Calculated properties

Within HSE06, the P_Si–P_Si complex in alpha-quartz SiO2 in #154 (charge +1, spin 1/2, about C1 symmetry, nucleus: O with 1 P at 1.55 Å and 1 Si at 1.67 Å, 4.24 Å from the atom with the most spin) (remark: this charge is never the stable one) is found to have a smallest-magnitude principal value of the ¹⁷O hyperfine tensor of -2.72 MHz, a principal component of A(¹⁷O) with the second-largest magnitude of -2.88 MHz, a largest-magnitude principal value of the ¹⁷O hyperfine tensor of -11.9 MHz and a core spin-polarisation contribution to A_iso(¹⁷O) of 2.29 MHz.
Within HSE06, Al_Hf in baddeleyite-type HfO2 (charge 0, spin 1/2, about C1 symmetry, nucleus: O with 1 Al at 2.10 Å and 2 Hf at 2.29 Å, with the most spin) (remark: a lower, rearranged state exists) is found to have a smallest-magnitude principal value of the ¹⁷O hyperfine tensor of 77.7 MHz, a principal component of A(¹⁷O) with the second-largest magnitude of 78.6 MHz, a largest-magnitude principal value of the ¹⁷O hyperfine tensor of -306 MHz and a core spin-polarisation contribution to A_iso(¹⁷O) of 109 MHz.